Calculations on AgZr<sub>2</sub>TeO<sub>8</sub> [C2/m] with r²SCAN shifted to the HSE06 gap yield an index of refraction at 589 nm along a principal axis tilted 15° from a of 2.11, a principal refractive index at 589 nm (axis inclined 17° to c) of 2.42 and a refractive index for 589 nm light polarised parallel to the b-axis of 4.15.
With r²SCAN+rVV10 shifted to the HSE06 gap, we obtain for SbTeI [C2/m] a principal refractive index at 589 nm (axis inclined 14° to c) of 3.68, an index of refraction at 589 nm along a principal axis tilted 53° from a of 4.40 and a refractive index for 589 nm light polarised parallel to the b-axis of 5.23.